Task: estimate the PBE against the same mixture result for BaLa$_{2}$MgO$_{5}$ (space group #140) (compare: mixture).
Answer: formation energy from competing phases (GGA-PBE) 41 meV per atom

Q: What does PBE against the same mixture give for K4PbF6 (space group R-3c) (compare: mixture)?
A: The formation energy from competing phases (GGA-PBE) is 42 meV per atom.

Task: estimate the PBE against the same mixture result for Sr$_{3}$MgV$_{2}$O$_{9}$ (space group #164) (compare: mixture).
Answer: formation energy from competing phases (GGA-PBE) 120 meV per atom

Q: What does PBE against the same mixture give for Na$_{4}$BaO$_{3}$ (space group #148) (compare: mixture)?
A: The formation energy from competing phases (GGA-PBE) is 49 meV per atom.